Crystal & Symmetry & Case & Method & Remark & Result \\
\hline
AgCo4 & I4/m & +3% (001) biaxial strain & BLYP & - & magnetic moment 1.31 μB/atom \\
PbHg3S2Se2 & Fmm2 & - & DFT (PBEsol) & - & K0 47 GPa \\
Cu2CdSiO4 & Ama2 & - & DFT (PBEsol) & - & cell volume per atom 11.9 Å^3/atom \\
Li2O & Pnma & at 8 GPa & r2SCAN meta-GGA & - & theoretical Eg (direct) 7.608 eV \\
Hg2SnSiP4 & Ama2 & - & DFT (PBEsol) & - & cell volume per atom 23.0 Å^3/atom \\
NaHSe & P21/m & - & GLLB-SC & doubtful & harmonic average of the effective mass of holes over crystal directions 0.856 m_0 \\
AgPbTeF & P4/nmm & - & BEEF-vdW & - & K0 45 GPa \\
Al5NAs2Bi2 & R3m & - & PET-OMat-S (machine-learned potential) & - & ΔHf -0.05 eV/atom \\
ordered PbGe0.25Si1.75 & P3m1 & - & r2SCAN meta-GGA & - & D(E) averaged from about 0.4 eV below to about 0.4 eV above EF 0.329 states/eV per atom \\
USn & P63/mmc & - & r2SCAN meta-GGA & doubtful: it relaxed to a cell whose proportions differ from the given one's by over 8% & D(E) averaged from about 0.2 eV below to about 0.2 eV above EF 1.290 states/eV per atom; mean Fermi velocity ⟨vF⟩ 2.907 10⁵ m/s; spin polarization near the Fermi level 38.14 %; largest on-site spin moment 2.684 μB \\
Co3AgPd2Sb6 & R-3 & - & r2SCAN meta-GGA & - & cell volume per atom 18.9 Å^3/atom \\
Zr2GeSiO8 & I-4 & - & r2SCAN meta-GGA & - & volumetric mass density 5.583 g/cm^3; average nearest-neighbor distance 1.785 Å; unit-cell edge length a 4.812 Å; lattice constant c 10.56 Å; ⟨d⟩ from the Zr site to its 8 NNs 2.212 Å \\